Calculated properties

According to rev-vdW-DF2, the splitting of CH$_{3}$C(CH)NCCH$_{2}$* into CH$_{3}$CCH* and CH$_{2}$CN* on the CoSi$_{2}$(111) surface with silicon as the outermost layer (remark: this method missed its lab check) has an activation barrier from the adsorbed reactant of 1.18 eV. At the PBE0-D3(BJ)//ωB97X-D3(BJ) level, the gas-phase dissociation GaMe(OMe)2 → GaMe(OMe) + OCH3 (remark: not checked against measurements) shows a bond dissociation energy at 0 K of 3.63 eV. At the rev-vdW-DF2 level, the (101) tetragonal zirconium trialuminide surface [No. 139] (outer planes as cut: Al/Zr/Al/Zr at depths of 0.0/0.5/1.0/1.4 Å, axes: 4.0 × 4.0 × 17.3 Å) (remark: not checked against measurements) shows a work function of 4.3 eV. Experimentally, ZrAl3 (phase not stated) has a work function of 3.31 eV (1400 K, approximate). According to r²SCAN+rVV10, Bi-doped antipolar orthorhombic Pbca ZrO$_{2}$ with 12.5% Bi on the cation sites and 3.12% charge-compensating O vacancies on the O sites (fully relaxed Zr$_{28}$Bi$_{4}$O$_{62}$ supercell, one special quasi-random structure) (remark: not checked against measurements) has a shortest edge of the pseudocubic cell of 5.084 Å, a middle edge of the pseudocubic cell of 5.155 Å and a longest edge of the pseudocubic cell of 5.298 Å. According to transition-state theory on ωB97M-V//r²SCAN+rVV10, the reaction O-H* + Hf(MeCp)2Me(OMe) → O-Hf(MeCp)2(OMe)* + CH4 (Hf(MeCp)2Me(OMe) = methoxo(methyl)bis(methylcyclopentadienyl)hafnium) at a full inhibitor layer of trimethoxy(propyl)silane (bound by Si(nPr)(OMe)3 + H* → SiC5H13O2* + CH4O; 2.5 per nm²), less one molecule per cell, on amorphous HfO$_{2}$ surface bearing 6.7 OH groups per nm² (surface cell area 1.19 nm², p = 10 Pa) (remark: not checked against measurements; a spectator ligand has slipped on or left its metal; one patch of a glass that a learned potential made; with estimated vibrations) has a log10 of the net rate per site in s⁻¹, ignoring competing reactions (150 °C) of -15.8, a log10 of the net rate per site in s⁻¹, ignoring competing reactions (250 °C) of -13.7 and a log10 of the net rate per site in s⁻¹, ignoring competing reactions (350 °C) of -12.3. According to scalar-relativistic Hartree-Fock, an isolated pair of neutral Xe and Pb atoms (lowest electronic state found, head-on collision, by centre-of-mass energy) (remark: not checked against measurements) has a distance of closest approach (at 300 eV) of 1.068 Å, a distance of closest approach (at 1000 eV) of 0.797 Å and a distance of closest approach (at 3000 eV) of 0.582 Å. At the r²SCAN with HSE06 band edges level, $\mathrm{Pt_{Zr}}$ in monoclinic zirconium oxide [No. 14] (under the most favourable growth conditions for the dopant, Δμ_Pt = 0 eV and Δμ_Zr = -9.04 eV relative to the elemental phases) (remark: an unsure finite-size correction; not checked against measurements) shows a formation energy with Fermi level at valence band top (charge -4) of 16.23 eV. At the transition-state theory on rev-vdW-DF2//r²SCAN+rVV10 level, the reaction H* + H* → H2(g) (recombinative desorption) at two neighbouring top atoms (Ga-H and Ga-H) on H-covered GaN(0001), strained by +1.5% in its plane (75% H coverage of the top-layer atoms, lateral cell area 1.08 nm²) (remark: r2SCAN+rVV10 missed its lab check on barriers) shows a log10 of the rate constant of crossing the barrier in s⁻¹ (700 °C) of 2.8, a log10 of the rate constant of crossing the barrier in s⁻¹ (900 °C) of 4.9 and a log10 of the rate constant of crossing the barrier in s⁻¹ (1100 °C) of 6.4. According to r²SCAN on r²SCAN+rVV10 geometries, a surface Ti atom (bonded to 5 N, and to Cl of the adsorbate; 0.1 Å below the adsorbate-free surface's top heavy atom; one of 3 alike) beside intact adsorbed AlCl3 on bare TiN(100) (coverage 0.86 per nm²) has a Bader charge of Ti (ground state) of 1.81 e, a Bader charge of Ti (with the core hole, counting its charge) of 1.44 e and a range of the initial-state Ti 2p3/2 shifts over the like atoms (highest less lowest) of 0.11 eV. At the B2GP-PLYP-D3(BJ)//ωB97X-D3(BJ) level, gaseous IrMeCl2 (name: dichloro(methyl)iridium) (remark: not checked against measurements) shows a vertical ionization energy of 9.32 eV, a vertical electron affinity of 2.60 eV, an adiabatic electron affinity of 2.78 eV and an anion vertical detachment energy of 2.97 eV. At the r²SCAN level, $\mathrm{W_{i}}$ in trigonal tantalum heminitride [No. 162] (remark: not checked against measurements; a lower, disordered structure isn't counted; it pushes an atom of N off its site) shows a solution energy (against bulk W) of 9.06 eV. According to RPBE on r²SCAN geometries, one impact of a neutral 36 eV Ar atom on graphite(0001) (incident along the normal, aimed at a point 0.1 Å from the middle of the widest gap between the top atoms, on a line that passes 1.32 Å from C at the top and 1.36 Å from C at the top, slab at 0 K, at the moment of the greatest force on the projectile) (remark: not checked against measurements; one trajectory, not a mean) has a potential energy (relative to the slab at rest and the projectile far away) of 20.13 eV. At the r²SCAN+rVV10 level, the reaction SnH4(g) + H* → SnH3* + H2(g) (exchange with a surface group; the molecule's Sn atom gives one of its own H atoms to the leaving group, and takes the surface's) at a surface Si atom on hydrogen-passivated silicon (110) surface (in-plane supercell area 1.25 nm²) shows a zero-point correction to the activation barrier (from the adsorbed state) of -0.09 eV, a zero-point correction to the transition-state energy (relative to the separated reactants) of -0.07 eV, a zero-point correction to the adsorption energy before reaction of 0.03 eV and a zero-point correction to the reaction energy (from the separated reactants to the separated products) of -0.08 eV. According to PBEsol, polar orthorhombic (Pca21) HfO$_{2}$ with Al on 3.12% of the cation sites and Ta on 3.12% of the cation sites (0 GPa, Hf$_{30}$AlTaO$_{64}$ quasirandom supercell, single configuration, single domain, 1-axis on the long axis, 3-axis on the polarization vector as defined from cubic fluorite) (remark: not checked against measurements) has an elastic constant C11 of 368 GPa, an elastic constant C22 of 392 GPa, an elastic constant C33 of 389 GPa, an elastic constant C23 of 129 GPa, an elastic constant C13 of 110 GPa and an elastic constant C12 of 141 GPa. At the HSE06 on r²SCAN geometries level, an O atom (bonded to 2 In and 2 Ga; 2.69 Å from the defect) at an O vacancy holding one H (charge -1; as H on metal; the missing O was bonded to 1 In, 1 Ga and 2 Zn; nearest metals Zn at 1.6 Å, Zn at 1.9 Å, Ga at 2.2 Å, In at 2.6 Å and Ga at 3.0 Å) in amorphous InGaZnO$_{4}$ quenched at 3 K/ps (remark: such values missed their lab check; a learned potential made the glass; metals trap two of the electrons, and in HSE06 such forms are almost never as stable as charge +1) shows a quadrupole coupling C_Q of ¹⁷O of -3.99 MHz. At the r²SCAN-D4//ωB97X-D3(BJ) level, the gas-phase ion-pair formation e⁻ + TaCl4(dmae) → TaCl4⁻ + dmae⁺ (rearranged) + e⁻ (dmae: 2-dimethylaminoethoxo) (remark: not checked against measurements; a ground state's spin is unsure) shows a thermochemical threshold energy at 0 K of 8.17 eV. According to r²SCAN+rVV10, the reaction O-H* + Mn(EtCp)2 → O-Mn(EtCp)* + EtCpH (first ligand exchange) on α-cristobalite SiO$_{2}$(101) with single silanols (one OH per surface Si) at 4.9 per nm² (in-plane supercell area 1.63 nm²) (remark: the gas's spin state is unsure) has a zero-point correction to the transition-state energy (relative to the separated reactants) of -0.12 eV, a zero-point correction to the adsorption energy before reaction of 0.06 eV and a zero-point correction to the reaction energy (from the separated reactants to the separated products) of -0.01 eV. According to harmonic transition-state theory on rev-vdW-DF2, Rh(CH$_{2}$CHCH$_{2}$)(CO)$_{2}$(ads) → Rh(CO)$_{2}$(ads) + CH$_{2}$CHCH$_{2}$(ads) on Rh(211) (remark: this method missed its lab check on barriers; an earlier saddle may be higher) has a log10 of the forward rate constant in s⁻¹ (200 °C) of 12.7, a log10 of the forward rate constant in s⁻¹ (300 °C) of 12.9, a log10 of the forward rate constant in s⁻¹ (400 °C) of 12.9, a log10 of the backward rate constant in s⁻¹ (300 °C, per site at unit coverages) of 9.0 and a log10 of the reaction probability per collision from the gas (300 °C) of 0.0. According to ωB97M-V//ωB97X-D3(BJ), gaseous AlH2(SH) (name: dihydrido(sulfanyl)aluminium) has a S 3p share of the orbital emptied by vertical ionization of 91 %, a Al 3p share of the orbital emptied by vertical ionization of 7 % and a root-mean-square radius of the orbital emptied by vertical ionization of 1.3 Å. According to HSE06 on r²SCAN geometries, an O atom (bonded to 2 In and 2 Ga; to 2 In and 1 Ga without the defect; 3.24 Å from the defect) at an O vacancy holding one H (charge -1; as H on metal; the missing O was bonded to 2 In and 1 Ga; nearest metals In at 1.9 Å, In at 2.1 Å, Ga at 2.9 Å, In at 3.1 Å and Ga at 3.2 Å) in a-InGaZnO (In:Ga:Zn = 4:2:3) (remark: such values missed their lab check; a learned potential made the glass; it may ionize in a larger cell; metals trap two of the electrons, and in HSE06 such forms are almost never as stable as charge +1; includes a lasting rearrangement of the glass) has a quadrupole coupling C_Q of ¹⁷O of 1.99 MHz. According to scalar-relativistic r²SCAN, a two-atom system of uncharged F and Re in free space (Φ = V/V$_{C}$, with V$_{C}$ the bare-nucleus Coulomb repulsion, lowest electronic state found) (remark: not checked against measurements; lacks spin-orbit coupling, which matters here) has a screening function (0.8 Å apart) of 0.0136, a screening function (0.9 Å apart) of 0.00886, a screening function (1 Å apart) of 0.00572, a screening function (1.1 Å apart) of 0.00357, a screening function (1.2 Å apart) of 0.00209 and a screening function (1.3 Å apart) of 0.00109. At the LDA on r²SCAN geometries level, [10-1](101) slip in tetragonal titanium(IV) oxide [No. 136] (interlayer distance across the slip plane: 0.76 Å) (remark: not checked against measurements; the crystal is soft or unstable, so it depends on the cell's height) shows a unstable stacking fault energy (also relaxed sideways) of 2198 mJ/m². At the HSE06 level, V_O with added H near the a-Al$_{2}$O$_{3}$/a-InGaZnO$_{4}$ interface (depth in a-Al$_{2}$O$_{3}$ = 5.1 Å, relative to interface 1) (remark: one site in one model) shows a net spin moment (charge state +1) of 0.00 μB, a length of the H atom's shortest bond, to Al (charge state +1) of 1.672 Å and an intrinsic atomic orbital (IAO) charge of the H atom (charge state +1) of -0.25 e. At the r²SCAN+rVV10 level, polar orthorhombic (Pca21) Hf$_{0.5}$Zr$_{0.5}$O$_{2}$ with Ge on 6.25% of the cation sites (film orientation (111), biaxial strain +1%, one Hf$_{15}$Zr$_{15}$Ge$_{2}$O$_{64}$ SQS, switching path: uniform, via Pbcm, oxygen through the cation planes) (remark: not checked against measurements) shows a switching barrier of 179.7 meV per formula unit, an energy of the reversed state relative to the start, with the dopants left in place of 4.4 meV per formula unit, a spontaneous polarization (half the charge switched along c) of 79.2 μC/cm² and a spontaneous polarization (normal to the film) of 45.7 μC/cm². At the r²SCAN level, $\mathrm{Mg_{Si}}$ in beta-trisilicon tetranitride (net spin moment: 2 μB for charge 0, 1 μB for charge -1) (remark: depends on the cell's size; from an extrapolated curve; such barriers missed their lab check, and real ones can be far lower) shows a classical capture barrier from the configuration-coordinate curves (hole capture at charge -1) of 0.00 eV. At the HSE06 level, a cross-layer V_S–V_S divacancy in free-standing monolayer 1T-PtS$_{2}$ (remark: may be a broken-symmetry spin state; such sites, shapes and spins missed their lab check) shows a net spin moment (charge 0) of 0.0 μB. At the ωB97M(2)//PBE0-D3(BJ) level, the gas-phase reaction ZrCl3(NHtBu) → ZrCl3 + NHtBu (remark: not checked against measurements) shows a bond dissociation enthalpy at 298 K of 409.4 kJ/mol. According to scalar-relativistic r²SCAN, a two-atom system of uncharged N and Y in free space (lowest electronic state found, unrestricted calculation) has a net number of unpaired spins (0.45 Å apart) of 2, a net number of unpaired spins (0.5 Å apart) of 2, a net number of unpaired spins (0.6 Å apart) of 2, a net number of unpaired spins (0.7 Å apart) of 2, a net number of unpaired spins (0.8 Å apart) of 2 and a net number of unpaired spins (0.9 Å apart) of 0.00. According to HSE06, interstitial Mo in alpha-quartz GeO2 [P3121] has a distance from the Mo atom to its nearest neighbour, O (charge +6) of 1.72 Å, a distance from the Mo atom to its nearest neighbour, O (charge +5) of 1.78 Å, a distance from the Mo atom to its nearest neighbour, O (charge +4) of 1.84 Å, a distance from the Mo atom to its nearest neighbour, O (charge +3) of 1.75 Å, a distance from the Mo atom to its nearest neighbour, O (charge +1) of 1.65 Å and a distance from the Mo atom to its nearest neighbour, O (charge 0) of 1.94 Å. At the ωB97X-D3(BJ) level, gaseous HCS (name: thioformyl radical) shows a zero-point energy of 0.325 eV. According to r²SCAN+rVV10, (Ta, N)-codoped TiO$_{2}$ in the α-PbO$_{2}$ structure (1 Ta_Ti + 1 N_O in 8 f.u.) (minimum-energy configuration among those examined, symmetry P1, at zero applied stress) (remark: not checked against measurements; the α-PbO2-type cell's phonons weren't tested) has a mean bond length of Ti of 1.947 Å, an effective coordination number of Ti of 5.5, a mean bond length of Ta of 1.985 Å and an effective coordination number of Ta of 5.7. At the r²SCAN+rVV10 level, the reaction MoCl5 → MoCl4* + Cl* at a full inhibitor layer of iodoethane (bound by EtI → C2H4* + I* + ½ H2; 2.7 per nm²), less one molecule per cell, on clean W(110) (in-plane cell area 1.48 nm²) (remark: an unconfirmed saddle; the inhibitors move aside, over an unknown barrier; the reference layer relaxed to a lower form) shows a reacting Mo-Cl distance at the transition state of 3.16 Å, a reacting Mo-W distance at the transition state of 3.08 Å and a reacting Cl-W distance at the transition state of 3.42 Å.